DFT results

AMSET in r2SCAN with spin-orbit coupling run on monoclinic InSb2S4I (C2/m), temperature: 300, carriers: holes, doping: 19 finished: mobility of holes at 300 K by AMSET = 5 cm²/(V s), Seebeck coefficient with 10¹⁹ holes per cm³ at 300 K by AMSET = 385 μV/K, peak power factor with holes at 300 K by AMSET = 11.9 μW/(cm K²)